Calculated properties

amorphous InGaZnO4 (cooled at 270 K/ps), O atom (bonded to 3 In and 1 Ga; 2.82 Å from the defect) at an O vacancy (charge +2; the missing O was bonded to 1 In and 2 Zn; nearest metals Zn at 1.9 Å, Zn at 2.3 Å, In at 2.4 Å, Zn at 3.3 Å and In at 3.3 Å)
functional: HSE06 on r²SCAN geometries
remark: such values missed their lab check; a learned potential made the glass
quadrupole coupling C_Q of ¹⁷O: -2.90 MHz